First-principles data

[ωB97M-V//PBE0-D3(BJ)] the gas-phase reaction NiBr2 + H2 → NiHBr + HBr (remark: not checked against measurements; the program warned about an electronic state): heat of reaction at 298 K (ΔH, negative if exothermic) = 143.9 kJ/mol, ΔrG (298 K, 1 bar) = 131 kJ/mol, ΔrG (500 K, 1 bar) = 121 kJ/mol, ΔrG (700 K, 1 bar) = 112 kJ/mol
[PBE0-D3(BJ)] the gas-phase reaction WO2Cl2 + H2O → WO2Cl(OH) + HCl (remark: not checked against measurements): heat of reaction at 298 K (ΔH, negative if exothermic) = 17.3 kJ/mol, ΔS_rxn at 298 K and 1 bar = 6 J/(mol K)
[CCSD(T)//ωB97X-D3(BJ)] gas-phase silylation reaction AlH(CH3)2 + SiHCl3 → AlH(SiCl3)(CH3) + CH4 (remark: not checked against measurements): heat of reaction ΔH at 298 K = -9.2 kJ/mol
[r²SCAN-D4//ωB97X-D3(BJ)] the gas-phase oxidative addition RhCl(CO)2 + H2 → RhH2Cl(CO)2 (remark: the same calculation in ωB97M-V missed its lab check on transition metals' reaction enthalpies; a species has a lower, rearranged form): heat of reaction ΔH at 298 K = -27.9 kJ/mol
[PW6B95-D3(BJ)//ωB97X-D3(BJ)] ligand-exchange pathway from SiH(CH3)3 + SiH2Cl2 to SiHCl(CH3)2 + SiH2ClCH3 in the gas phase (remark: not checked against measurements): heat of reaction ΔH at 298 K = -20.5 kJ/mol
[PW6B95-D3(BJ)//ωB97X-D3(BJ)] gas-phase reaction MoOF4 + C6H5OH → Mo(OC6H5)(OH)F4, second reactant: a molecular model of a phenolic hydroxyl; surface modeled: an oxidised carbon mask, or a resist (remark: not checked against measurements): heat of reaction ΔH at 298 K = 6.0 kJ/mol
[r²SCAN-D4//ωB97X-D3(BJ)] gas-phase abstraction from ReF6 by SiH3 to form ReF5 and SiH3F (remark: the same calculation in ωB97M-V missed its lab check on transition metals' reaction enthalpies; strong spin-orbit coupling is left out): heat of reaction ΔH at 298 K = -193.8 kJ/mol
[PW6B95-D3(BJ)//ωB97X-D3(BJ)] the gas-phase oxidative addition Ru(C2H5)Cp(CO) + CH3OH → RuH(C2H5)(CH3O)Cp(CO) (remark: the same calculation in ωB97M-V missed its lab check on transition metals' reaction enthalpies; a species has a lower, rearranged form): heat of reaction ΔH at 298 K = 64.7 kJ/mol